DFT results

compound	theory	shortest distance across the interface [Å]	interfacial dipole [eV]
orthorhombic ScGe2(010)/GaSe(0001) (P6_3/mmc) interface	r2SCAN+rVV10	2.86	-0.99